DFT results

Compound  Symmetry  Case  Method  Remark  Result
the reaction SiH3N(CH3)2* → N(CH3)2* + SiH3* on Si-terminated IrSi(011) (axes b < a < c) precovered with 5.1 F per nm²  -  1.57 nm² cell  RPBE//rev-vdW-DF2  the surface itself rearranges; only an estimate, as no saddle converged; the clean surface's value is doubtful  transition-state destabilisation relative to the clean surface, both energies referenced to the gas (positive = less stable) 1.25 eV
wurtzite GaN  P63mc  Ca on Ga's site next to P on N's site, net spin 1 μB at charge +2 and 0 μB at charge +1, in a metastable form at charge +1  HSE06 hybrid DFT  it has rearranged away from the named sites; one charge is never the lowest (negative U); such values missed their lab check  photoluminescence linewidth at 0 K for recombination of a conduction-band electron with the defect in charge state +2 0.40 eV
anatase titanium(IV) oxide  -  hafnium interstitial migration, path: the lowest for long-range travel, charge +4  r2SCAN meta-GGA  not checked against measurements  migration barrier 2.03 eV; migration volume (positive if pressure raises the barrier) -2.6 Å^3; dE_m/dε for in-plane biaxial strain, (001) plane (ε > 0 in tension) 31 meV/%; lower limit over orientations of the slope of hopping barrier versus tensile strain, uniaxial loading along [100] -98 meV/%; largest (most positive) strain coefficient of the migration energy among orientations, under uniaxial tension along [100] 124 meV/%
non-crystalline In2O3  -  O atom (bonded to 4 In at 2.12 to 2.28 Å) (the higher in coupling of 2 such), defect-free, quenched sample 7  r2SCAN meta-GGA  such values missed their lab check; a learned potential made the glass  ¹⁷O NMR quadrupolar coupling parameter C_Q 2.25 MHz; quadrupolar asymmetry 0.24
amorphous SiO2 with 2.1 OSiMe3 and 2.1 OH per nm²  -  etch step (*O)3Si(OSi(CH3)3) + HF(g) + HF(g) → (*O)2SiF(OSi(CH3)3) + *OH + HF(g) (HF breaking the Si-O back bond, with a second HF as the proton's relay), at the Si that starts bonded to O at 1.60, O at 1.60, O at 1.66 and O at 1.66 Å, whose 1.66 Å bond breaks, 1.45 nm² cell  transition-state theory on r2SCAN+rVV10  this method missed its lab check on barriers; one patch of a glass that a learned potential made; one site of one small amorphous model; the reference surface relaxed to a lower form  log10 of the rate constant in s⁻¹ for reaction from the adsorbed state at 25 °C -1.1; log10 of the rate constant in s⁻¹ for reaction from the adsorbed state at 250 °C 4.0; log10 of the rate constant in s⁻¹ for reaction from the adsorbed state at 600 °C 6.7
Al(CH3)2 adsorbed on Al/Rh-terminated RhAl(110) precovered with 3.0 CH2CHCH2 per nm²  -  1.01 nm² cell  optB88-vdW//rev-vdW-DF2  the same calculation in rev-vdW-DF2 missed its lab check on clean surfaces  formation energy, ΔE_form, using solid Al, CH4 gas and H2 gas as references -0.41 eV; adsorption energy difference from the bare surface (positive if weaker) -0.21 eV
N vacancy with 2 F atoms added near the interface between Si2N2O and Si(001)  -  0.2 Å into the Si from interface 1  HISS  one site in one model; shallow levels aren't counted  stable defect charge at EF − EV = 0, with EV that of Si 3 e; q at EF = E_CBM of Si 1 e
monoclinic HfO2  P21/c  N on O's site next to Sn on Hf's site, charge 0, spin 1/2, on the O site with 3 Hf at a mean 2.08 Å, about C1 symmetry, nucleus: O with 4 Hf at 2.14 to 2.25 Å, 3.0 Å from the atom with the most spin  r2SCAN on HSE06 geometries  this charge is never the stable one; in a test radical the isotropic part was over 25% off the all-electron value  isotropic ¹⁷O HFCC -5.11 MHz; uniaxial hyperfine constant b of the oxygen-17 nucleus (A∥ = a + 2b) -2.49 MHz
the reaction Ru(CO)5* → Ru(CO)4* + CO* on Ru(0001) precovered with 7.5 NH per nm²  -  1.59 nm² cell  rev-vdW-DF2  the layer has a lower arrangement that the search missed  r(Ru···O) of the scissile bond in the transition structure 2.87 Å; absolute value of the transition-state imaginary frequency, frozen slab 49 cm^-1; net Bader charge of the adsorbate at the transition state -1.42 e; zero-point energy correction to the forward activation energy -0.01 eV
sapphire (aluminum(III) oxide)  -  (La_Al + Ca_Al) complex, in its lowest form at each charge  r2SCAN meta-GGA  not checked against measurements  (0/-) thermodynamic transition level above the valence band edge 0.99 eV; pressure derivative of the (0/-1) level position above the valence-band maximum 7 meV/GPa; pressure dependence of the (0/-1) level depth below EC, d(EC − ET)/dP 43 meV/GPa
Mo(CO)6 on the Si(100)-(2×1):F surface, one F on every dimer atom  -  coverage 0.85 per nm², intact  r2SCAN+rVV10  not checked against measurements  binding energy to the surface (negative if bound) -0.63 eV
gas-phase dissociative ionization e⁻ + Co(C2Me2)(CO)2(NO) → Co(CO)2(NO)⁺ + MeC≡CMe + 2 e⁻  -  C2Me2: 2-butyne  ωB97M-V//ωB97X-D3(BJ)  not checked against measurements; far from the other functionals; spin-contaminated  Eth (thermochemical, 0 K) 8.09 eV
β-gallium sesquioxide  -  (In_Ga + Ca_Ga) complex, charge 0, spin 1/2, on the Ga site with 6 O at a mean 2.00 Å and the Ga site with 6 O at a mean 2.00 Å, about C1 symmetry, nucleus: In with 6 O at 2.08 to 2.21 Å, part of the defect, 5.03 Å from the atom with the most spin  r2SCAN on HSE06 geometries  the isotropic part lacks core polarization  Fermi contact hyperfine parameter a of ¹¹⁵In -5.42 MHz; b(¹¹⁵In) (A∥ = a + 2b) 0.27 MHz
amorphous Ga-Zn oxide (Ga:Zn = 2:1)  -  O atom (bonded to 2 Ga and 1 Zn; 3.90 Å from the defect) at an O vacancy (charge 0; the missing O was bonded to 2 Ga and 1 Zn; nearest metals Ga at 1.5 Å, Ga at 1.6 Å, Zn at 2.4 Å, Zn at 3.1 Å and Ga at 3.2 Å)  r2SCAN meta-GGA  such values missed their lab check; a learned potential made the glass  ¹⁷O NMR quadrupolar coupling parameter C_Q 5.71 MHz; quadrupolar asymmetry 0.61
galena (lead monosulfide)  Fm-3m, cubic  Bi_S defect, with the pure elements as reservoirs  HSE06 hybrid DFT  not checked against measurements  formation energy (EF = Eg/2) 2.37 eV; preferred defect charge q with the electron chemical potential at mid-gap -1 e; defect formation energy ΔHD,q (q = +3, EF = EV) 2.68 eV; defect formation energy ΔHD,q (q = -1, EF = EV) 2.77 eV
a-InZnO (In:Zn = 2:1)  -  O atom (of a hydroxyl; neighbours Zn at 2.12 Å (which has 4 O), In at 2.13 Å (5 O), In at 2.25 Å (6 O); H at 1.023 Å; 1.02 Å from the defect) at interstitial H (charge +1; as a hydroxyl; nearest metals In at 2.6 Å, In at 2.7 Å, In at 2.7 Å, Zn at 2.8 Å and In at 2.9 Å), 1 eV broadening, energy scale calibrated to ZnO's measured peak  r2SCAN with a full core hole  such values missed their lab check; a learned potential made the glass; includes a lasting rearrangement of the glass  O K-edge absorption onset at a cross section of 0.25 Mb 533.09 eV; centroid energy of the O K-edge absorption spectrum between 528 and 548 eV 539.57 eV; E_peak (O K-edge XAS, peak 1 of 2) 535.1 eV; hν at the 2nd of 2 O K-edge absorption maxima 539.4 eV
the reaction Sc(N(CH3)2)3* → Sc(CH3NCH2)(N(CH3)2)2* + H* on Al/Sc-terminated Al3Sc(111) precovered with 10.3 H per nm²  -  2.03 nm² cell  rev-vdW-DF2  this method missed its lab check on clean surfaces' barriers; the surface itself rearranges  forward activation barrier from the adsorbed reactant 1.09 eV
N diffusion along the coincidence interface of Ru(0001) with O-terminated α-quartz SiO2(0001)  -  matched at 13:4 surface cells, rotated by 13.9°, SiO2 strained by -0.9% and -0.9%  DFT (PBEsol)  the same calculation in r2SCAN missed its lab check; an idealized interface  ΔE_sub of N relative to the most stable N state there 1.22 eV
ring fragment cyclo[CH(SiH3)CHCHCHCH] on Ni/Si-terminated NiSi(010), axes b < a < c  -  -  rev-vdW-DF2  -  shortest adsorbate-to-substrate Si–Ni bond distance 2.31 Å; shortest adsorbate-to-substrate H–Ni bond distance 1.58 Å; shortest adsorbate-to-substrate C–Si bond distance 1.93 Å; shortest adsorbate-to-substrate C–Ni bond distance 2.15 Å; longest Si-H bond length in the adsorbate 1.72 Å; Si-C bond length of the adsorbed species 1.91 Å
clean (100) surface of TiN  -  O atom (in CO; bonded to C) of the adsorbed product of the step CoCp(CO)2 → Co(C5H5)(CO)* + CO*, coverage 0.86 per nm²  PBEsol ΔSCF on r2SCAN+rVV10 geometries  its lab check passed, but had no case like this; the product may have lower forms  BE(O 1s) relative to the Fermi edge with single-line experimental calibration 533.07 eV
amorphous indium gallium zinc oxide with an atomic ratio of In:Ga:Zn = 5:1:6  -  O atom (neighbours In at 2.03 Å (which has 5 O), In at 2.08 Å (3 O), In at 2.09 Å (5 O); 2.55 Å from the defect) at an O vacancy (charge 0; the missing O was bonded to 3 In; nearest metals In at 1.5 Å, In at 2.2 Å, In at 2.6 Å, In at 3.5 Å and Zn at 3.5 Å)  r2SCAN with a full core hole  such values missed their lab check; a learned potential made the glass; includes a lasting rearrangement of the glass  chemical shift of the O K absorption edge onset vs. the same atom with the defect absent -0.43 eV; shift in the center of gravity of the O K-edge absorption relative to the same atom without the defect 0.20 eV
bare W(110)  -  C atom (in C6H14N; bonded to H, N and 2 C; one of 2 alike) of the adsorbed product of the step SiH3(NiPr2) → SiH3* + NiPr2*, coverage 0.88 per nm²  RPBE ΔSCF on r2SCAN+rVV10 geometries  not checked against measurements; the product may have lower forms  core-level C 1s binding-energy shift (relative to C bonded to H, N and 2 C in gaseous SiH3(NiPr2), after adding the adsorbate-free surface's work function) -1.09 eV
Pd_3 on clean ZrN(100)  -  lowest form found, unreacted with the surface  RPBE  the same calculation in r2SCAN+rVV10 missed its lab check; the flat form isn't level  cluster binding energy per atom vs. separated adatoms on the surface (positive = bound) 0.31 eV; detachment energy of one atom to an isolated adatom 0.49 eV; cluster binding energy per atom with respect to atoms in vacuum (> 0 if bound) 2.68 eV
In monomer on Ag(100)  -  -  r2SCAN+rVV10  -  energy change on exchange with a top-layer atom 0.222 eV
NH2NH(ads) on Ir(111) at a preadsorbed hfac coverage of 1.9 nm⁻²  -  1.61 nm² cell, hfac: hexafluoroacetylacetonate  rev-vdW-DF2  this method missed its lab check on clean surfaces; the clean surface's cell may differ in width  adsorption energy difference from the bare surface (positive if weaker) -0.24 eV
zinc blende gallium monoarsenide  F-43m, cubic  Pt_Ga defect, in its lowest form at each charge  r2SCAN meta-GGA  the spin is unsure  defect relaxation volume for q = 0 0.2 Å^3; slope of the defect formation energy versus biaxial strain in the (001) plane (tensile positive) for charge state 0 -1 meV/%; ∂E_form/∂ε for [110] uniaxial loading with free lateral relaxation, tensile strain positive, charge 0 0 meV/%
NbAl3 (niobium trialuminide)  I4/mmm, tetragonal  one Cl atom captured by the Nb monovacancy, Cl next to 8 Al, including the vacancy's formation, Cl taken from Cl2 gas, removed Nb referred to the pure element  r2SCAN meta-GGA  not checked against measurements  solution energy E_sol excluding zero-point energy 3.25 eV; zero-point-corrected energy of solution ΔE_sol 3.27 eV
B1 magnesium monoxide  -  (V_Mg + Sc_Mg) complex, in its lowest form at each charge  DD-r2SCAN  the supercell may bias an open shell's anisotropy; not checked against measurements  min. slope of formation energy vs. (001) biaxial tensile strain across orientational variants of the defect, charge 0 -114 meV/%; max. slope of formation energy vs. (001) biaxial tensile strain across orientational variants of the defect, charge 0 -64 meV/%; minimum ∂E_form/∂ε over orientations, uniaxial tension along [110] with lateral relaxation, charge state 0 -54 meV/%; strain derivative of the defect formation energy for uniaxial stress along [110] (tensile strain positive), charge state 0, maximum over defect orientations -26 meV/%
CaF2  Fm-3m  interstitial S, in the lowest form on its migration path  r2SCAN meta-GGA  a rival form or path lies close; not checked against measurements  defect relaxation volume in charge state +2 at EF = E_VBM 28.7 Å^3; relaxation volume in charge state +2 with the Fermi level at the conduction band minimum 50.3 Å^3
CoAl  Pm-3m  under a constant hydrostatic pressure of 4 GPa, in shear on (110) along [001], other stresses relaxed, stress and strain counted from the hydrostatic state  r2SCAN meta-GGA  not checked against measurements; run without spin, though a magnetic state lies lower at the highest stress  ideal shear strength τ_max (first peak of true stress vs. strain) 27.9 GPa; engineering shear strain at peak shear stress 28 %
amorphous indium gallium zinc oxide with an atomic ratio of In:Ga:Zn = 4:1:1  -  In atom (bonded to 5 O; 2.61 Å from the defect) at an O vacancy holding one H (charge +1; as H on metal; the missing O was bonded to 2 In and 1 Ga; nearest metals Ga at 1.7 Å, In at 2.4 Å, In at 2.6 Å, In at 3.3 Å and In at 3.6 Å)  r2SCAN meta-GGA  such values missed their lab check, which had only other elements; a learned potential made the glass; the sign means little, as η is near 1  C_Q(¹¹⁵In) 226 MHz; quadrupolar asymmetry 0.99
zircon (ZrSiO4)  -  (La_Zr + F_O) complex, in its lowest form at each charge  HSEsol  not checked against measurements  defect relaxation volume for q = 0 16.4 Å^3; slope of the defect formation energy versus biaxial strain in the (001) plane (tensile positive) for charge state 0 -300 meV/%; minimum ∂E_form/∂ε over orientations, uniaxial tension along [100] with lateral relaxation, charge state 0 -154 meV/%; strain derivative of the defect formation energy for uniaxial stress along [100] (tensile strain positive), charge state 0, maximum over defect orientations -130 meV/%